Ag2BeSiTe4 in I-4, neutral Ag vacancy, Ag-rich | r2SCAN+rVV10 | defect formation enthalpy ΔHf: 0.4 eV
ordered MgSn0.5Ge0.5N2 in Pmn21 | r²SCAN | calculated minimum direct band gap: 1.95 eV | calculated energy gap including spin-orbit interaction: 1.95 eV
Ti4P3 in I-43d | r²SCAN | crystallographic density Dx: 4.64 g/cm3 | decomposition energy ΔEd (compound minus competing phases): 39 meV per atom | energy of cohesion: 5.37 eV atom⁻¹ | N(EF): 0.62 per eV per atom [expt.: density 4.615 g/cm³ (X-ray)]
Al27BiP26 in F-43m, carriers: holes | HSE06 without spin-orbit coupling, averaged at 300 K, over all directions | non-SOC HSE06 average mh*: 0.76 m0
Ta2B(001) slab in I4/mcm | r²SCAN | surface energy per unit area: 3.0 J/m2
Na3ZrNbSi3O12(10-1) slab in Cc | r2SCAN+rVV10 | surface energy per unit area: 1.2 J/m2
RhGeTe in Pbca | HSE | calculated electronic band gap: 0.7 eV
RbFe2P2 in I4/mmm, Zn interstitial defect | r²SCAN (remark: may include the filling of a band) | interstitial zinc binding energy: -1.84 eV | voltage on addition of one Zn atom: -0.92 V
1T-TiSe2 | optB86b-vdW | energy barrier for interlayer sliding: 4.02 meV/Å² | energy barrier for interlayer sliding at the more resistant gap if two exist: 4.02 meV/Å²
SrLaMgSbO6 in Pc | r²SCAN | magnetic moment per atom: 0.0 μ_B/atom
Zn2SnO4 in R-3 | r²SCAN | magnetic moment per atom: 0.0 μ_B/atom
K3Ta4O12 in Im-3m | r²SCAN (remark: the magnetic order is undecided) | magnetic moment per atom: 0.1 μ_B/atom
Ag3Hg2In3Te8 in P-4 | r²SCAN | r2SCAN electronic dielectric constant: 11.33
Ba3NiO4 in R-3c | r²SCAN | elongation of the crystal's equilibrium form: 1 | equilibrium morphology flatness: 1.18 | area fraction of the dominant facet family in the Wulff shape: 51 % | average surface energy of the equilibrium crystal shape: 0.67 J/m2 | formation energy of a 5-nanometer particle: -2.273 eV atom⁻¹ | particle sphericity from the Wulff construction: 0.95
Ca5Al2Si2N8 in Pbcn, neutral N vacancy defect, N-rich growth conditions | r²SCAN | defect formation enthalpy ΔHf: 4.5 eV
BiAsTeSe2 in R3m | optB86b-vdW | energy barrier for interlayer sliding: 3.48 meV/Å² | energy barrier for interlayer sliding at the more resistant gap if two exist: 3.48 meV/Å²
K4UO5(110) slab in I4/m, slab: large | the study of adsorption in HSE06 (starting from r2SCAN's structures) | adsorption energy E_ads of CO calculated with the HSE06 hybrid functional: -0.44 eV
LaNi2As2 in I4/mmm | r²SCAN | volume: 17 Å³/atom
Li2(BF4)F(110) slab in I41/amd | r²SCAN | surface energy per unit area: 0.4 J/m2
TiSn2O6 in P-421m | r²SCAN | calculated electronic band gap: 2.5 eV
wurtzite InP | HSE | valence band complexity factor Nv*K* from HSE06: 0.8 | HSE06 hole effective mass along the lightest direction: 0.66 m0 | maximum effective mass of holes over all directions with the HSE06 hybrid functional: 0.99 m0 | min[E_VB1(k) − E_VB2(k)] for the top two valence bands near the VBM (HSE06): 0.04 eV | assured Nv*K* for holes (HSE06): 0.8 | assured DOS mass md* for holes from HSE06: 0.65 m0
BaLaPd2Sb2 in P-3m1 | r2SCAN+rVV10 | E_form: -1.2 eV atom⁻¹
Ni8Si(301) slab in I4/mmm | r²SCAN | work function φ: 5.0 eV
barium tetragermanate-type BaSi4O9 in P321, S interstitial defect | the study of a defect (r2SCAN, against HSE06's band edges) | defect formation energy E_f (EF at midgap, most favorable chemical potentials): 4.23 eV | interstitial E_f at EF = Eg/2 (elemental chemical potential): 4.13 eV